DFT results

Calculations on GaInBa2N [P21/m, No. 11] with r2SCAN+rVV10 yield a plasma energy of 3.12 eV, a r.m.s. Fermi speed of 5.39 ×10⁵ m/s, a figure of merit ρ0λ of 30.0 ×10⁻¹⁶ Ω m², an ωp,min of 0.85 eV, a largest principal plasma frequency of 4.99 eV and an electrical resistivity times electron mean free path (ρ·λ) for transport along the best axis of 12.7 ×10⁻¹⁶ Ω m².